(11-20) Pd₂AsTe surface [P-6m2, no. 187], 6.0 Å slab / MGGAC / average DOS within approximately ±0.2 eV of the Fermi level 0.450 states/eV per atom
(10-10) LaCuIn surface [P-62m, no. 189], 12.9 Å slab / BEEF-vdW / average DOS within approximately ±0.2 eV of the Fermi level 0.828 states/eV per atom
NaZrS2 [R-3m], (11-20) surface, 9.1 Å film / DFT (PBEsol) / average DOS within approximately ±0.2 eV of the Fermi level 0.221 states/eV per atom
(11-20) AgZnGa surface [P3m1, no. 156], 7.3 Å slab / r2SCAN+D3(BJ)-ATM / average DOS within approximately ±0.2 eV of the Fermi level 0.378 states/eV per atom
CaLa₄Au₅, slab cut parallel to the (110) plane, ~10 Å thick ({110} of the parent cubic lattice), outermost Ca replaced by Li / DFT (r2SCAN) / average DOS within approximately ±0.2 eV of the Fermi level 0.776 states/eV per atom
(111) VPd₃ surface [Pm-3m, no. 221], 4.4 Å slab / DFT (r2SCAN) (remark: doubtful) / average DOS within approximately ±0.2 eV of the Fermi level 0.764 states/eV per atom / DOS spin polarization near EF 65.63 %
Mg4HfAg5 [P4/mmm], (110) surface, 9.0 Å film / DFT (r2SCAN) / average DOS within approximately ±0.2 eV of the Fermi level 0.559 states/eV per atom
YNb₂B₆, slab cut parallel to the (10-10) plane, thickness ≈ 14 Å, indexed as {11-20} in the underlying hexagonal cell, V substituted for the outermost Nb / HISS / average DOS within approximately ±0.2 eV of the Fermi level 0.178 states/eV per atom